According to RPBE, the (001) surface of Al2Cu (space group Immm) (16.6 Å film) has a work function of 4.03 eV.

According to DFT (PBEsol), the (100) surface of ThOs2Si2 (space group I4/mmm) (8.4 Å film) has a work function of 4.34 eV.

At the DFT (PBEsol) level, the (100) surface of SnSb (space group Pmna) (6.0 Å film) shows a work function of 3.81 eV.

At the DFT (r2SCAN) level, the (100) surface of HfNb3N4 (space group Imm2) (6.0 Å film) shows a work function of 3.89 eV.

At the DFT (r2SCAN) level, the (001) surface of HfTa2Si6 (space group C222) (6.6 Å film) shows a work function of 4.11 eV.

According to DFT (r2SCAN), a W$_{3}$Ge$_{2}$Si$_{4}$(010) slab (space group C2/m, #12) (6.9 Å film) has a work function of 4.34 eV.

According to DFT (PBE), the (10-11) surface of rhombohedral Bi (space group R-3m) (7.5 Å film) (remark: doubtful) has a work function of 4.32 eV. As measured, Bi (R-3m) has a work function of 4.22 eV (photoelectric).

At the PBE+D3(BJ) level, $\mathrm{Cl_{Se}}$ in a sheet of germanium selenide (GeSe) (under -1% of biaxial strain in its plane, 1 in 16) (remark: doubtful) shows a work function of 3.75 eV.

At the DFT (PBEsol) level, a NbW(010) slab (space group Cmme, #67) (4.6 Å film) shows a work function of 4.61 eV.

At the DFT (r2SCAN) level, a (110)-oriented surface of lithium (Li) (space group Fm$\bar{3}$m, #225) (6.1 Å film) shows a work function of 2.99 eV. Measurements on Li (phase not stated) find a work function of 2.9 eV (relatively uncertain value, field emission).

At the PBE+D3(BJ) level, a sheet of Pt3Se4Te2 (space group P3m1) (1 layer) (remark: doubtful) shows a work function of 5.10 eV.

According to DFT (LDA), a trigonal tellurium(0001) slab (13.9 Å film) has a work function of 4.81 eV. Experimentally, Te (P3121) has a work function of 4.7 eV (contact potential).

At the DFT (PBEsol) level, a NiCu$_{3}$(110) slab (space group Pmmm, #47) (6.1 Å film) shows a work function of 5.00 eV.

According to DFT (r2SCAN), a sheet of TaS2 has a work function of 6.06 eV.

At the DFT (LDA) level, the (001) surface of Pt2Mo-type VNi2 (space group Immm) (11.4 Å film) shows a work function of 4.71 eV.

At the DFT (PBE) level, a W$_{2}$MoGeSi$_{5}$(010) slab (space group Cm, #8) (6.8 Å film) shows a work function of 4.29 eV.

At the DFT (PBEsol) level, a slab cut parallel to the (10$\bar{1}$0) plane of Ti$_{2}$Ga (about 8 Å thick, with Ag for the outermost Ga) shows a work function of 3.70 eV.

At the rev-vdW-DF2 level, the (0001) surface of Li3Al2 (space group R-3m) (14.0 Å film) shows a work function of 4.32 eV.

According to DFT (PBE), an AuAl(010) slab (space group P2$_{1}$/m, #11) (7.0 Å film) has a work function of 4.23 eV.

At the DFT (PBE) level, a (11$\bar{2}$0)-oriented surface of titanium monosulfide (TiS) (space group P$\bar{6}$m2, #187) (9.8 Å film) shows a work function of 3.63 eV.

At the DFT (r2SCAN) level, a S-phase MgCuAl$_{2}$(010) slab (13.8 Å film) shows a work function of 3.67 eV.

According to DFT (PBEsol), a neutral Cd vacancy in a sheet of CdCl2 (under +0.8% of biaxial strain in its plane, 36-atom cell) has a work function of 7.94 eV.

At the DFT (PBE) level, the (010) surface of Nb2AsP (space group Imm2) (5.1 Å film) shows a work function of 4.17 eV.

According to RPBE, a slab cut parallel to the (010) plane of cobalt monoboride (CoB) (about 11 Å thick, with P for the outermost B) has a work function of 4.97 eV.